| Crystal | Symmetry | System | Functional | Remark | Mean phonon-defect scattering rate (3 THz) [ns⁻¹] | Mean phonon-defect scattering rate (4 THz) [ns⁻¹] | Mean phonon-defect scattering rate (6 THz) [ns⁻¹] | Mean phonon-defect scattering rate (8 THz) [ns⁻¹] | Mean phonon-defect scattering rate (12 THz) [ns⁻¹] | Mean phonon-defect scattering rate (16 THz) [ns⁻¹] |
|---|---|---|---|---|---|---|---|---|---|---|
| BN | F-43m | C on N's site, charge -1, no free-carrier scattering, 1e20 defects/cm³ | HSE06 (partly with r2SCAN force constants) + T-matrix and Boltzmann transport | the same calculation in r2SCAN missed its lab check on dopants that give free carriers; the defect's scattering is probably a little low | 0.0014 | 0.0049 | 0.028 | 0.092 | 0.39 | 1.4 |